Simulation summary

| crystal | space group | system | functional | DOS within ~0.4 eV of EF [states/eV per atom] |
|---|---|---|---|---|
| Ba2Au | I4/mcm, No. 140 | neutral Vac(Au) center, 24-site supercell | GGA-PBEsol | 1.074 |
| Y5Ge3 | P6_3/mcm, No. 193 | La(Y) center (8-fold site), sublattice concentration 1/20 | optB88-vdW | 0.633 |